DFT results

Within r2SCAN on HSE06 geometries, Sr on Hf's site next to a vacancy of O in monoclinic HfO2 in P21/c (charge -1, spin 1/2, on the O site with 3 Hf at a mean 2.08 Å, about C1 symmetry, nucleus: Sr with 6 O at 2.27 to 2.54 Å, part of the defect, 3.74 Å from the atom with the most spin) is found to have a quadrupole coupling eQVzz/h of ⁸⁷Sr of 102 MHz and a net spin on the atom (in its Voronoi cell) of 0.157 electrons.
Within PBEsol on HSE06 geometries, Ti-site Pd in tetragonal SrTiO3 in I4/mcm, tetragonal (charge -1, spin 1/2, about C1 symmetry, nucleus: Sr with 12 O at 2.56 to 2.90 Å, 3.39 Å from the atom with the most spin) (remark: some of the distortion may be the host's own; the sign means little, as η is near 1) is found to have a quadrupole coupling eQVzz/h of ⁸⁷Sr of -11.7 MHz.